| formula | symmetry | theory | compression modulus [GPa] |
|---|---|---|---|
| Ru2Cu7Al3 | P3m1 | BEEF-vdW | 140 |
| La2Y2BiSb | Imma | HSE06 | 58 |
| CaSbO4 | P-1 | MACE-MPA-0 (machine-learned potential) | 91 |
| Mg5BeNiO8 | Immm | HSE06 | 161 |